Computed values

compound, symmetry, theory, formation energy [eV per atom]
monoclinic CuMg2InW4O16, P2/c, HSE, -2.13
hexagonal Nb2Se3, P6_3/mmc, r2SCAN+rVV10, -1.02
cubic Sr4GeP4, P-43n, r²SCAN, -1.15
orthorhombic ErScNi, Pmc2_1, r²SCAN, -0.32
hexagonal K2HfMo3Se6S2, P-6m2, r2SCAN+rVV10, -1.07
Sr5GdCuMg5O12, P21/m, r²SCAN, -2.78
MoOsIr2, Cmcm, r²SCAN, -0.31
monoclinic TlCa5Co2(SeO3)8, C2, r2SCAN+U, -1.72
monoclinic Ba4Sc2Hf2O11, C2, r²SCAN, -3.53
tetragonal HfTaN2, P4/mmm, r²SCAN, -1.42
orthorhombic BePdI4, Ibam, r²SCAN, -0.46
cubic Sc4MgCu3, Im-3m, r²SCAN, -0.14